Computed values

At the LAK on r2SCAN geometries level, an In atom (bonded to 5 O; 3.90 Å from the defect) at interstitial H (charge +1; as a hydroxyl; nearest metals In at 2.4 Å, In at 2.4 Å, In at 2.5 Å, In at 2.7 Å and In at 3.5 Å) in a-In2O3 (remark: such values missed their lab check, which had only other elements; a learned potential made the glass; the structure isn't a minimum in HSE06) shows a C_Q (e²qQ/h) of ¹¹⁵In of 192 MHz. At the HSE06 on r2SCAN geometries level, an In atom (bonded to 5 O and 1 H; to 6 O without the defect; 2.16 Å from the defect) at an O vacancy holding one H (charge +1; as H on metal; the missing O was bonded to 2 In and 1 Ga; nearest metals Ga at 1.8 Å, In at 2.2 Å, In at 2.3 Å, In at 3.6 Å and Ga at 3.7 Å) in In-Ga-Zn oxide (amorphous, 3:2:1 metal atomic ratio) (remark: such values missed their lab check, which had only other elements; a learned potential made the glass) shows a C_Q (e²qQ/h) of ¹¹⁵In of -242 MHz. At the HSE06 on r2SCAN geometries level, an In atom (bonded to 5 O; 2.94 Å from the defect) at an O vacancy (charge +2; the missing O was bonded to 4 In; nearest metals In at 2.4 Å, In at 2.4 Å, In at 2.7 Å, In at 2.9 Å and Zn at 3.6 Å) in amorphous In-Zn oxide (In:Zn = 2:1) (remark: such values missed their lab check, which had only other elements; a learned potential made the glass) shows a C_Q (e²qQ/h) of ¹¹⁵In of 465 MHz. According to HSE06 on r2SCAN geometries, an In atom (with a share of the trapped electrons; neighbours O at 2.16, 2.20, 2.25 and 2.29 Å; nearest metal Ga at 2.70 Å; 5.56 Å from the defect) at an O vacancy holding one H (charge -1; as H on metal; the missing O was bonded to 2 In, 1 Ga and 1 Zn; nearest metals In at 2.0 Å, In at 2.2 Å, Zn at 2.5 Å, Ga at 3.0 Å and Zn at 3.1 Å) in In-Ga-Zn oxide (amorphous, 2:1:3 metal atomic ratio) (remark: such values missed their lab check, which had only other elements; a learned potential made the glass; metals trap two of the electrons, and in HSE06 such forms are almost never as stable as charge +1; the sign means little, as η is near 1) has a C_Q (e²qQ/h) of ¹¹⁵In of 251 MHz and a quadrupolar asymmetry parameter η_Q of 0.99.